1. OH-terminated α-cristobalite SiO$_{2}$(101) (4.9 single silanols/nm²), etch step (*NH)(*O)2SiF + HF(g) + H2O(g) → (*O)2SiF2···*NH2 + H2O(g) (HF adding across the Si-N back bond, with H2O as the proton's relay; NH in place of one of the site's O neighbours), 1.63 nm² cell: r2SCAN+rVV10 interatomic Si-F distance in the activated complex (bond made by the reaction) 1.78 Å, interatomic O-H distance in the activated complex (bond made by the reaction) 1.02 Å, interatomic N-H distance in the activated complex (bond made by the reaction) 1.69 Å, r(F-H) at the TS, bond broken 1.47 Å, r(O-H) at the TS, bond broken 1.05 Å, lower-bound estimate of the imaginary harmonic frequency at the transition state 159 cm-1
2. Si(100)(2×1)-F, one F atop each dimer atom, etch step (*Si)2(*SiF)Si• + IF5(g) → (*Si)2(*SiF)SiF + IF4(g) (the dangling bond taking F from IF5), 1.18 nm² cell: r2SCAN+rVV10 interatomic Si-F distance in the activated complex (bond made by the reaction) 2.21 Å, r(F-I) at the TS, bond broken 2.06 Å, lower-bound estimate of the imaginary harmonic frequency at the transition state 367 cm-1